Q: What does r2SCAN meta-GGA give for NbIn3S4 in #217?
A: The directionally averaged hole effective mass (harmonic mean) is 1.517 m_e.

Q: What does GGA-PBEsol give for ordered Si0.5Ge0.5Se2O6 in #2 (remark: doubtful)?
A: The directionally averaged hole effective mass (harmonic mean) is 3.689 m_e.

Q: What does r2SCAN meta-GGA give for La2In3AgS8 in Imm2?
A: The directionally averaged hole effective mass (harmonic mean) is 1.102 m_e, the highest zone-center phonon frequency of the computed cell is 329.3 cm^-1 and the ΔE_mix vs. F-43m La5AgS8 and F-43m In5AgS8 is 66.80 meV per atom.

Q: What does GGA-PBEsol give for NaK2P in #216?
A: The directionally averaged hole effective mass (harmonic mean) is 0.432 m_e, the modulus of rigidity (Hill average) is 7.38 GPa, the isotropic Young's modulus in the Voigt–Reuss–Hill (VRH) scheme is 19.77 GPa, the C11 is 29.86 GPa and the C12 is 16.06 GPa.

Task: estimate the DFT-LDA result for ordered Mg0.25Cd0.25Zn0.5S in #121.
Answer: directionally averaged hole effective mass (harmonic mean) 0.410 m_e

Task: estimate the MN15-L result for Fr2Na6Te3Se in Fmm2.
Answer: directionally averaged hole effective mass (harmonic mean) 1.536 m_e

Task: estimate the r²SCAN+D3(BJ)-ATM result for ordered Mg0.5Cd0.5S0.25Te0.75 in #8.
Answer: directionally averaged hole effective mass (harmonic mean) 0.381 m_e

Q: What does DFT-LDA give for TaCs2OBr3Cl2 in #42?
A: The directionally averaged hole effective mass (harmonic mean) is 0.840 m_e and the ΔE_mix vs. I4mm Cs2TaOCl5 and I4mm Cs2TaOBr5 is 1.612 meV per atom.

Q: What does vdW-DF2 give for PbNb2O6 (lead metaniobate) in #12 (remark: doubtful)?
A: The directionally averaged hole effective mass (harmonic mean) is 0.809 m_e.

Q: What does GGA-PBEsol give for LiBSe2 in #122?
A: The directionally averaged hole effective mass (harmonic mean) is 0.363 m_e, the modulus of rigidity (Hill average) is 28.09 GPa, the isotropic Young's modulus in the Voigt–Reuss–Hill (VRH) scheme is 72.51 GPa, the C11 is 106.2 GPa and the C12 is 27.00 GPa.

Q: What does r2SCAN meta-GGA give for BeZnS2 in Pmn21 (remark: doubtful)?
A: The directionally averaged hole effective mass (harmonic mean) is 0.734 m_e.

Task: estimate the HSE06+D3(BJ) result for InSiS3 in C2/m.
Answer: directionally averaged hole effective mass (harmonic mean) 1.093 m_e, modulus of rigidity (Hill average) 18.28 GPa, isotropic Young's modulus in the Voigt–Reuss–Hill (VRH) scheme 47.32 GPa and Poisson's ratio from the Hill-averaged bulk and shear moduli 0.295